DFT results

When orthorhombic CaPt3O6 (space group Cmmm, No. 65) is calculated with DFT (r2SCAN), the rms atomic displacement of calcium per Cartesian direction at 298 K is 0.079 Å, the rms atomic displacement of platinum per Cartesian direction at 298 K is 0.051 Å and the rms atomic displacement of oxygen per Cartesian direction at 298 K is 0.068 Å.

We ran DFT (r2SCAN) on Bi12TiO20 (space group I23) and found that its rms atomic displacement of bismuth per Cartesian direction at 298 K is 0.097 Å, its rms atomic displacement of titanium per Cartesian direction at 298 K is 0.085 Å and its rms atomic displacement of oxygen per Cartesian direction at 298 K is 0.113 Å.

When monoclinic AgIrS2 (space group P2_1/m, No. 11) is calculated with DFT (r2SCAN), the rms atomic displacement of silver per Cartesian direction at 298 K is 0.168 Å, the rms atomic displacement of iridium per Cartesian direction at 298 K is 0.062 Å and the rms atomic displacement of sulfur per Cartesian direction at 298 K is 0.072 Å.

When tetragonal Ba2Ca2BiPO (space group I4mm, No. 107) is calculated with r²SCAN+rVV10, the rms atomic displacement of barium per Cartesian direction at 298 K is 0.111 Å, the rms atomic displacement of calcium per Cartesian direction at 298 K is 0.097 Å, the rms atomic displacement of bismuth per Cartesian direction at 298 K is 0.092 Å, the rms atomic displacement of phosphorus per Cartesian direction at 298 K is 0.101 Å and the rms atomic displacement of oxygen per Cartesian direction at 298 K is 0.098 Å.

We ran DFT (r2SCAN) on cubic Co2GaAl (space group Fm-3m, No. 225) and found that its rms atomic displacement of cobalt per Cartesian direction at 298 K is 0.061 Å, its rms atomic displacement of gallium per Cartesian direction at 298 K is 0.061 Å and its rms atomic displacement of aluminum per Cartesian direction at 298 K is 0.064 Å.

We ran r²SCAN+rVV10 on rhombohedral Sc(HCO2)3 (space group R-3c, No. 167) and found that its rms atomic displacement of scandium per Cartesian direction at 298 K is 0.125 Å, its rms atomic displacement of hydrogen per Cartesian direction at 298 K is 0.211 Å, its rms atomic displacement of carbon per Cartesian direction at 298 K is 0.135 Å and its rms atomic displacement of oxygen per Cartesian direction at 298 K is 0.177 Å.

We ran DFT (r2SCAN) on hexagonal Cs2S2O6 (space group P6_3mc, No. 186) and found that its rms atomic displacement of cesium per Cartesian direction at 298 K is 0.175 Å, its rms atomic displacement of sulfur per Cartesian direction at 298 K is 0.154 Å and its rms atomic displacement of oxygen per Cartesian direction at 298 K is 0.191 Å.

We ran DFT (r2SCAN) on La2MnZnAs2O2 (space group P-4m2) and found that its rms atomic displacement of lanthanum per Cartesian direction at 298 K is 0.077 Å, its rms atomic displacement of manganese per Cartesian direction at 298 K is 0.092 Å, its rms atomic displacement of zinc per Cartesian direction at 298 K is 0.101 Å, its rms atomic displacement of arsenic per Cartesian direction at 298 K is 0.088 Å and its rms atomic displacement of oxygen per Cartesian direction at 298 K is 0.085 Å.

We ran DFT (r2SCAN) on monoclinic Li2Sn(OH)6 (space group P2_1/c, No. 14) and found that its rms atomic displacement of lithium per Cartesian direction at 298 K is 0.123 Å, its rms atomic displacement of tin per Cartesian direction at 298 K is 0.083 Å, its rms atomic displacement of oxygen per Cartesian direction at 298 K is 0.105 Å and its rms atomic displacement of hydrogen per Cartesian direction at 298 K is 0.158 Å.

We ran DFT (r2SCAN) on rhombohedral Co3In2S2 (space group R-3m, No. 166) and found that its rms atomic displacement of cobalt per Cartesian direction at 298 K is 0.076 Å, its rms atomic displacement of indium per Cartesian direction at 298 K is 0.105 Å and its rms atomic displacement of sulfur per Cartesian direction at 298 K is 0.078 Å.

When monoclinic Ba5TeS4 (space group C2/m, No. 12) is calculated with r²SCAN+rVV10, the rms atomic displacement of barium per Cartesian direction at 298 K is 0.103 Å, the rms atomic displacement of tellurium per Cartesian direction at 298 K is 0.103 Å and the rms atomic displacement of sulfur per Cartesian direction at 298 K is 0.108 Å.

When K2MgRuH6 (space group P-3m1) is calculated with DFT (r2SCAN), the rms atomic displacement of potassium per Cartesian direction at 298 K is 0.152 Å, the rms atomic displacement of magnesium per Cartesian direction at 298 K is 0.120 Å, the rms atomic displacement of ruthenium per Cartesian direction at 298 K is 0.104 Å and the rms atomic displacement of hydrogen per Cartesian direction at 298 K is 0.183 Å.

When β-AlF3 is calculated with DFT (r2SCAN), the rms atomic displacement of aluminum per Cartesian direction at 298 K is 0.064 Å and the rms atomic displacement of fluorine per Cartesian direction at 298 K is 0.090 Å.

When rhombohedral BiNi2InO6 (space group R3, No. 146) is calculated with r²SCAN+U, the rms atomic displacement of bismuth per Cartesian direction at 298 K is 0.057 Å, the rms atomic displacement of nickel per Cartesian direction at 298 K is 0.066 Å, the rms atomic displacement of indium per Cartesian direction at 298 K is 0.065 Å and the rms atomic displacement of oxygen per Cartesian direction at 298 K is 0.074 Å.

We ran DFT (r2SCAN) on monoclinic La2O(CN2)2 (space group C2/c, No. 15) and found that its rms atomic displacement of lanthanum per Cartesian direction at 298 K is 0.078 Å, its rms atomic displacement of carbon per Cartesian direction at 298 K is 0.089 Å, its rms atomic displacement of oxygen per Cartesian direction at 298 K is 0.089 Å and its rms atomic displacement of nitrogen per Cartesian direction at 298 K is 0.103 Å.

We ran r²SCAN+rVV10 on orthorhombic SrCaZnAs2 (space group Cmc2_1, No. 36) and found that its rms atomic displacement of strontium per Cartesian direction at 298 K is 0.110 Å, its rms atomic displacement of calcium per Cartesian direction at 298 K is 0.096 Å, its rms atomic displacement of zinc per Cartesian direction at 298 K is 0.105 Å and its rms atomic displacement of arsenic per Cartesian direction at 298 K is 0.092 Å.

When YCu3(OH)6Cl3 (space group P-3m1) is calculated with DFT (r2SCAN), the rms atomic displacement of yttrium per Cartesian direction at 298 K is 0.097 Å, the rms atomic displacement of copper per Cartesian direction at 298 K is 0.102 Å, the rms atomic displacement of oxygen per Cartesian direction at 298 K is 0.095 Å, the rms atomic displacement of hydrogen per Cartesian direction at 298 K is 0.163 Å and the rms atomic displacement of chlorine per Cartesian direction at 298 K is 0.140 Å.

We ran DFT (r2SCAN) on NiCr5S8 (space group P2/m) and found that its rms atomic displacement of nickel per Cartesian direction at 298 K is 0.093 Å, its rms atomic displacement of chromium per Cartesian direction at 298 K is 0.073 Å and its rms atomic displacement of sulfur per Cartesian direction at 298 K is 0.076 Å.

When monoclinic Sr7Mn4O15 (space group P2_1/c, No. 14) is calculated with r²SCAN+U, the rms atomic displacement of strontium per Cartesian direction at 298 K is 0.083 Å, the rms atomic displacement of manganese per Cartesian direction at 298 K is 0.059 Å and the rms atomic displacement of oxygen per Cartesian direction at 298 K is 0.088 Å.

We ran r²SCAN+rVV10 on tetragonal Ag2BeSnSe4 (space group I-4, No. 82) and found that its rms atomic displacement of silver per Cartesian direction at 298 K is 0.183 Å, its rms atomic displacement of beryllium per Cartesian direction at 298 K is 0.126 Å, its rms atomic displacement of tin per Cartesian direction at 298 K is 0.114 Å and its rms atomic displacement of selenium per Cartesian direction at 298 K is 0.128 Å.

We ran r²SCAN+rVV10 on Cu6TaNbTe8 (space group P-4m2) and found that its rms atomic displacement of copper per Cartesian direction at 298 K is 0.115 Å, its rms atomic displacement of tantalum per Cartesian direction at 298 K is 0.084 Å, its rms atomic displacement of niobium per Cartesian direction at 298 K is 0.083 Å and its rms atomic displacement of tellurium per Cartesian direction at 298 K is 0.101 Å.

When orthorhombic K2CuNbSe4 (space group Fddd, No. 70) is calculated with r²SCAN+rVV10, the rms atomic displacement of potassium per Cartesian direction at 298 K is 0.172 Å, the rms atomic displacement of copper per Cartesian direction at 298 K is 0.149 Å, the rms atomic displacement of niobium per Cartesian direction at 298 K is 0.113 Å and the rms atomic displacement of selenium per Cartesian direction at 298 K is 0.147 Å.

We ran DFT (r2SCAN) on orthorhombic TmCuB5O10 (space group Ibam, No. 72) and found that its rms atomic displacement of thulium per Cartesian direction at 298 K is 0.067 Å, its rms atomic displacement of copper per Cartesian direction at 298 K is 0.077 Å, its rms atomic displacement of boron per Cartesian direction at 298 K is 0.072 Å and its rms atomic displacement of oxygen per Cartesian direction at 298 K is 0.086 Å.

When monoclinic Tl4ThTe4 (space group C2/m, No. 12) is calculated with r²SCAN+rVV10, the rms atomic displacement of thallium per Cartesian direction at 298 K is 0.181 Å, the rms atomic displacement of thorium per Cartesian direction at 298 K is 0.117 Å and the rms atomic displacement of tellurium per Cartesian direction at 298 K is 0.138 Å.